DFT results

- Ge(100)-2×1 with each dimer capped by one OH and one H and all OH aligned along one side of the row, etch step (*Ge)2(*GeH)Ge(OH) + HBr(g) → (*Ge)2GeBr(OH) + *GeH2 (HBr breaking the Ge-Ge dimer bond), reactive Ge, pre-reaction bond lengths O 1.80, Ge 2.44, Ge 2.45, Ge 2.51 Å, 2.51 Å bond broken, 1.28 nm² supercell: r2SCAN+rVV10 (remark: this method missed its lab check on barriers; a higher saddle may lie on the way; a proton is already shared or passed in the adsorbed state) activation energy from the adsorbed state 1.61 eV